First-principles data

Within LDA, wurtzite AlN with Zn on 12.5% of the cation sites and Ti on 12.5% of the cation sites (stress-free, one quasi-random Al36Zn6Ti6N48 cell, lowest unconstrained path found for polarization reversal in 48 formula units) (remark: not checked against measurements) is found to have a ferroelectric switching energy barrier of 78.7 meV per formula unit. polar orthorhombic (Pca21) HfO2 with uncompensated vacancies on 6.25% of the O sites (stress-free, Hf32O60 cell, uniform polarization reversal with oxygen crossing the cation planes, through Pbcm) was studied in LDA (remark: not checked against measurements), where its ferroelectric switching energy barrier equals 96.3 meV per formula unit, its reaction energy of polarization switching, E_final − E_initial, without dopant rearrangement equals 0.0 meV per formula unit and its Ps along c (ΔP/2) equals 64.3 μC cm⁻². Within r2SCAN, polar orthorhombic HfO2 (space group Pca2₁) (-2% biaxially strained (001) film, homogeneous polarization reversal along the T-phase path) (remark: not checked against measurements) is found to have a ferroelectric switching energy barrier of 90.0 meV per formula unit and a Ps along c (ΔP/2) of 58.7 μC cm⁻². Mg-doped polar orthorhombic HfO2 (Pca2₁) with Mg on 3.12% of cation sites and charge-compensating vacancies on 1.56% of O sites ((111)-oriented film at +2% biaxial strain, single Hf31MgO63 special quasirandom structure, lowest unconstrained polarization-switching path found for 32 formula units) was studied in r2SCAN (remark: not checked against measurements; the path passes a structure below both polar states), where its ferroelectric switching energy barrier equals 27.5 meV per formula unit. Within r2SCAN+rVV10, polar orthorhombic Hf0.5Zr0.5O2 (space group Pca2₁) ((001) thin film, in-plane biaxial strain 0%, one Hf16Zr16O64 quasirandom supercell, homogeneous ferroelectric switching with the path passing through the tetragonal polymorph) (remark: not checked against measurements) is found to have a ferroelectric switching energy barrier of 64.5 meV per formula unit and a Ps along c (ΔP/2) of 53.8 μC cm⁻². wurtzite Al0.67Sc0.33N carrying Mg on the cation sublattice at 2.08% site occupancy and O on the anion sublattice at 2.08% site occupancy (zero stress, one Al31Sc16MgN47O SQS supercell, best unconstrained minimum-energy path found for switching 48 f.u.) was studied in r2SCAN+rVV10 (remark: not checked against measurements), where its ferroelectric switching energy barrier equals 66.7 meV per formula unit. Within r2SCAN, HfO2:Sn (Pca2₁, Sn on 6.25% of cation sites) (stress-free, one SQS (Hf30Sn2O64), homogeneous switching, polar layers become spacers and spacers become polar) (remark: not checked against measurements) is found to have a ferroelectric switching energy barrier of 43.7 meV per formula unit, a reaction energy of polarization switching, E_final − E_initial, without dopant rearrangement of 0.0 meV per formula unit and a Ps along c (ΔP/2) of 50.1 μC cm⁻². Ca-doped polar orthorhombic ZrO2 (Pca2₁) with Ca on 3.12% of cation sites and charge-compensating vacancies on 1.56% of O sites ((111) film, +1% biaxial strain, Zr31CaO63 SQS cell, homogeneous polarization switching with polar and spacer layers interchanged) was studied in LDA (remark: not checked against measurements), where its ferroelectric switching energy barrier equals 34.9 meV per formula unit, its reaction energy of polarization switching, E_final − E_initial, without dopant rearrangement equals 16.5 meV per formula unit and its Ps along c (ΔP/2) equals 49.6 μC cm⁻². polar orthorhombic (Pca21) Hf0.25Zr0.75O2 with uncompensated vacancies on 4.69% of the O sites (stress-free, one quasi-random Zr24Hf8O61 cell, lowest unconstrained path found for polarization reversal in 32 formula units) was studied in HSE06 on r2SCAN+rVV10 geometries (remark: not checked against measurements; the saddle didn't fully converge; the saddle is unconfirmed; a path that begins at a vacancy wasn't tried), where its ferroelectric switching energy barrier equals 46.5 meV per formula unit. Y,Nb-codoped polar orthorhombic ZrO2 (Pca2₁) with 12.5% Y and 12.5% Nb on the cation sites (stress-free, one SQS (Zr24Y4Nb4O64), homogeneous switching, polar layers become spacers and spacers become polar) was studied in r2SCAN (remark: not checked against measurements), where its ferroelectric switching energy barrier equals 19.8 meV per formula unit, its reaction energy of polarization switching, E_final − E_initial, without dopant rearrangement equals -5.7 meV per formula unit and its Ps along c (ΔP/2) equals 48.8 μC cm⁻². Within PBEsol, Hf0.5Zr0.5O2:Te (Pca2₁, Te on 6.25% of cation sites) (fully relaxed, one Hf15Zr15Te2O64 SQS, uniform shift-across (SA) switching path through Pbcm, O passing through the cation planes) (remark: not checked against measurements) is found to have a ferroelectric switching energy barrier of 159.3 meV per formula unit, a reaction energy of polarization switching, E_final − E_initial, without dopant rearrangement of 0.5 meV per formula unit and a Ps along c (ΔP/2) of 70.2 μC cm⁻². Within r2SCAN, Hf0.5Zr0.5O2:Ge (Pca2₁, Ge on 6.25% of cation sites) ((001)-oriented film at +1% biaxial strain, single Hf15Zr15Ge2O64 special quasirandom structure, lowest unconstrained polarization-switching path found for 32 formula units) (remark: not checked against measurements; the path passes a structure below both polar states) is found to have a ferroelectric switching energy barrier of 1.1 meV per formula unit. Within r2SCAN, polar orthorhombic ZrO2 (space group Pca2₁) ((001) film at 0% in-plane biaxial strain, single-domain switching, cross-plane oxygen motion through Pbcm) (remark: not checked against measurements) is found to have a ferroelectric switching energy barrier of 145.5 meV per formula unit and a Ps along c (ΔP/2) of 67.8 μC cm⁻². polar orthorhombic (Pca21) HfO2 with Al on 12.5% of the cation sites, Ce on 6.25% of the cation sites and compensating vacancies on 3.12% of the O sites (stress-free, one quasi-random Hf26Al4Ce2O62 cell, uniform polarization reversal with the polar and spacer layers swapping roles) was studied in HSE06 on r2SCAN+rVV10 geometries (remark: not checked against measurements), where its ferroelectric switching energy barrier equals 17.8 meV per formula unit. wurtzite AlN with In on 41.7% of the cation sites (stress-free, one quasi-random Al28In20N48 cell, lowest unconstrained path found for polarization reversal in 48 formula units) was studied in PBEsol (remark: not checked against measurements), where its ferroelectric switching energy barrier equals 91.5 meV per formula unit. polar orthorhombic (Pca21) ZrO2 with Ti on 6.25% of the cation sites ((111) film at 0% biaxial strain, one quasi-random Zr30Ti2O64 cell, uniform polarization reversal through the tetragonal structure) was studied in PBEsol (remark: not checked against measurements), where its ferroelectric switching energy barrier equals 37.4 meV per formula unit, its reaction energy of polarization switching, E_final − E_initial, without dopant rearrangement equals 2.4 meV per formula unit and its Ps along c (ΔP/2) equals 53.9 μC cm⁻². Within r2SCAN, Gd-doped polar orthorhombic ZrO2 (Pca2₁) with Gd on 6.25% of cation sites and charge-compensating vacancies on 1.56% of O sites ((111) thin film, in-plane biaxial strain 0%, one Zr30Gd2O63 quasirandom supercell, homogeneous ferroelectric switching with the path passing through the tetragonal polymorph) (remark: not checked against measurements) is found to have a ferroelectric switching energy barrier of 27.7 meV per formula unit, a reaction energy of polarization switching, E_final − E_initial, without dopant rearrangement of 15.1 meV per formula unit and a Ps along c (ΔP/2) of 46.1 μC cm⁻². wurtzite Ga0.75Sc0.25N with Al on 50% of the cation sites (stress-free, one quasi-random Al24Sc12Ga12N48 cell, uniform polarization reversal through the layered hexagonal structure) was studied in r2SCAN+rVV10 (remark: not checked against measurements), where its ferroelectric switching energy barrier equals 172.1 meV per formula unit and its reaction energy of polarization switching, E_final − E_initial, without dopant rearrangement equals 2.8 meV per formula unit. Within r2SCAN, Y,Ta-codoped polar orthorhombic Hf0.5Zr0.5O2 (Pca2₁) with 6.25% Y and 6.25% Ta on the cation sites (fully relaxed, one Hf14Zr14Y2Ta2O64 SQS, uniform shift-across (SA) switching path through Pbcm, O passing through the cation planes) (remark: not checked against measurements) is found to have a ferroelectric switching energy barrier of 156.2 meV per formula unit, a reaction energy of polarization switching, E_final − E_initial, without dopant rearrangement of 0.3 meV per formula unit and a Ps along c (ΔP/2) of 68.8 μC cm⁻². Within PBEsol, Hf0.5Zr0.5O2 in the polar orthorhombic Pca2_1 structure with Ga replacing 3.12% and Sc replacing 3.12% of the cations, charge-balanced by vacancies on 1.56% of the O sites (stress-free, one SQS (Hf15Zr15GaScO63), homogeneous switching, polar layers become spacers and spacers become polar) (remark: not checked against measurements; another path to the same state is lower) is found to have a ferroelectric switching energy barrier of 99.1 meV per formula unit. Within PBEsol, wurtzite AlN containing 33.3 at.% lutetium relative to total cations ((0001) film, -2% biaxial strain, Al32Lu16N48 SQS cell, homogeneous polarization switching via the h-BN-like structure) (remark: not checked against measurements) is found to have a ferroelectric switching energy barrier of 420.7 meV per formula unit, a reaction energy of polarization switching, E_final − E_initial, without dopant rearrangement of 2.4 meV per formula unit and a Ps along c (ΔP/2) of 120.0 μC cm⁻². Within HSE06 on r2SCAN+rVV10 geometries, wurtzite Al0.75Sc0.25N with 2.08% Ca and 2.08% Hf on the cation sublattice (zero stress, one Al34Sc12HfCaN48 SQS supercell, best unconstrained minimum-energy path found for switching 48 f.u.) (remark: not checked against measurements) is found to have a ferroelectric switching energy barrier of 70.7 meV per formula unit. polar orthorhombic (Pca21) HfO2 with uncompensated vacancies on 1.56% of the O sites ((111) film at 0% biaxial strain, Hf32O63 cell, uniform polarization reversal with the polar and spacer layers swapping roles) was studied in PBEsol (remark: not checked against measurements; another path to the same state is lower), where its ferroelectric switching energy barrier equals 92.1 meV per formula unit. Within r2SCAN+rVV10, wurtzite AlN containing 8.33 at.% lutetium relative to total cations ((0001)-oriented film at 0% biaxial strain, single Al44Lu4N48 special quasirandom structure, lowest unconstrained polarization-switching path found for 48 formula units) (remark: not checked against measurements) is found to have a ferroelectric switching energy barrier of 78.4 meV per formula unit.